MoTaC₂(112̄0) surface [P6̄m2], 5.9 Å slab | r2SCAN | mean nearest-neighbour distance 2.081 angstrom | z_max − z_min of the slab's atomic positions 4.351 angstrom | shortest interatomic distance d_min 1.996 angstrom
half-Heusler YAuSn [F-43m], (110) surface, 9.4 Å film | r2SCAN | mean nearest-neighbour distance 2.842 angstrom | z_max − z_min of the slab's atomic positions 7.487 angstrom | shortest interatomic distance d_min 2.774 angstrom
In3PAsSb [Imm2], (010) surface, 8.7 Å film | PBEsol | mean nearest-neighbour distance 2.616 angstrom | z_max − z_min of the slab's atomic positions 7.268 angstrom | shortest interatomic distance d_min 2.513 angstrom
Sn₄Pb₂Se₃Te₃(110) surface [P2/m], 11.3 Å slab | PBEsol | mean nearest-neighbour distance 2.874 angstrom | z_max − z_min of the slab's atomic positions 10.27 angstrom | shortest interatomic distance d_min 2.696 angstrom
rocksalt hafnium nitride(001) surface [Fm3̄m], 20.4 Å slab | PBE | mean nearest-neighbour distance 2.232 angstrom | z_max − z_min of the slab's atomic positions 18.31 angstrom | shortest interatomic distance d_min 2.123 angstrom
SnSSe(110) surface [I4₁md], 5.3 Å slab | PBEsol | mean nearest-neighbour distance 2.514 angstrom | z_max − z_min of the slab's atomic positions 3.154 angstrom | shortest interatomic distance d_min 2.448 angstrom
FeNi, (101) surface slab, thickness ~8 Å, Ru replacing the outermost Fe atoms | PBE | mean nearest-neighbour distance 2.508 angstrom | vertical height h between the lowest and highest atoms 6.253 angstrom | substituent–host nearest-neighbor distance in the film 2.512 angstrom
α-magnesium chloride [R3̄m], free-standing 2D crystal, 2 monolayers | PBE+D3(BJ) | mean nearest-neighbour distance 2.502 angstrom | vertical height h between the lowest and highest atoms 8.648 angstrom | mean layer spacing 5.887 angstrom
ZnHgSe₂(112̄0) surface [P3m1], 6.2 Å slab | PBEsol | mean nearest-neighbour distance 2.454 angstrom | z_max − z_min of the slab's atomic positions 4.670 angstrom | shortest interatomic distance d_min 2.380 angstrom
CoNiGe2Si2 [R3m], (11-20) surface, 7.8 Å film | PBEsol | mean nearest-neighbour distance 2.341 angstrom | z_max − z_min of the slab's atomic positions 6.110 angstrom | shortest interatomic distance d_min 2.276 angstrom
InTaS2Se2 [P21/c], (001) surface, 9.5 Å film | PBEsol | mean nearest-neighbour distance 2.437 angstrom | z_max − z_min of the slab's atomic positions 9.704 angstrom | shortest interatomic distance d_min 2.230 angstrom
In2GaS3, sheet | PBEsol | mean nearest-neighbour distance 2.386 angstrom | vertical height h between the lowest and highest atoms 4.983 angstrom | lattice constant a 6.486 angstrom | mean nearest-neighbour (NN) distance of indium for a coordination number of 4 2.565 angstrom | mean nearest-neighbour (NN) distance of gallium for a coordination number of 4 2.395 angstrom